{"formula": "Ba2HFI2", "sg": "P21/m", "case": "2 + 2 superlattice", "xc": "LDA", "calculated band gap [eV]": 3.36}